Calculated properties

We ran PBEsol ΔSCF on r2SCAN+rVV10 geometries on a surface Si atom (bonded to 3 Si, and to Ga of the adsorbate; 0.2 Å below the adsorbate-free surface's top heavy atom) beside intact adsorbed GaEt3 on bare Si(100) in the p(2×2) buckled-dimer reconstruction (adsorbed at a surface density of 0.85 × 10¹⁴ per cm²) (remark: its lab check passed, but had no case like this; at best metastable, as a reacted form is lower) and found that its core-level Si 2p3/2 binding energy (from the vacuum level of the adsorbate-free surface, calibrated to one measured line) is 104.03 eV and its core-level Si 2p3/2 binding-energy shift (relative to the substrate's own line) is -0.31 eV.